According to HSE06-D3//r2SCAN+rVV10, EtSH adsorbed on hydroxylated monoclinic HfO2(001), with 7.6 bridging OH per nm² (undissociated, 0.95 molecules/nm²) (remark: not checked against measurements) has an adsorption energy (negative if bound) of -0.97 eV.
At the r2SCAN+rVV10 level, aniline adsorbed on a free sheet of graphene (undissociated, 0.77 molecules/nm²) shows an adsorption energy (negative if bound) of -0.55 eV.
According to r2SCAN+rVV10//rev-vdW-DF2, H₂ on Mo(321) with 10.8 preadsorbed O atoms per nm² (simulation cell of 1.11 nm² in the surface plane) (remark: the same calculation in rev-vdW-DF2 missed its lab check on clean surfaces) has an adsorption energy E_ads (negative = bound) of -0.36 eV.
According to rev-vdW-DF2//r2SCAN+rVV10, Pt(MeCp)Me3 adsorbed on bare bixbyite Y2O3(111) (undissociated, 0.52 molecules/nm²) (remark: not checked against measurements; partly dissociated, with a bond stretched by over 18%) has an adsorption energy (negative if bound) of -1.11 eV.
According to HSE06-D3//r2SCAN+rVV10, adsorbed CH₃F on an unsupported MoS₂ monolayer (undissociated, 0.72 molecules/nm²) (remark: not checked against measurements) has an adsorption energy (negative if bound) of -0.21 eV.
According to RPBE//rev-vdW-DF2, the Al(C₂H₅)₃/NiAl(110) adsorption system (Al/Ni-terminated, 5.3 C₂H₅/nm² preadsorbed) (simulation cell of 0.94 nm² in the surface plane) (remark: the same calculation in rev-vdW-DF2 missed its lab check on clean surfaces; the layer rearranges into a lower form than its reference; an adsorbed state may be short-lived) has an adsorption energy E_ads (negative = bound) of 0.30 eV.
At the HSE06-D3//r2SCAN+rVV10 level, Hf(MeCp)2Me(OMe) adsorbed on Si(100)-(2×1), with one OH and one H on each dimer, and every OH on the same side of the row (undissociated, 0.42 molecules/nm²) (remark: not checked against measurements) shows an adsorption energy (negative if bound) of -1.00 eV.
At the CCSD(T)-corrected RPA+rSE//r2SCAN+rVV10 level, H₂O on alpha-cristobalite SiO₂(101) bearing 4.9 surface Si-CH₃ groups per nm² (undissociated, 0.61 molecules/nm²) (remark: not checked against measurements) shows an adsorption energy (negative if bound) of -0.32 eV.